First-principles data

SrIn2SnO6 [R-3], (11-20) surface, 8.3 Å film by HISS+SOC → ionization potential (IP) 7.9 eV
SnGe [P-4m2], P substituting for Ge (next to 2 Ge and 2 Sn), 1 in 16 by MACE-MPA-0 (machine-learned potential) → energy of substitution 0.1 eV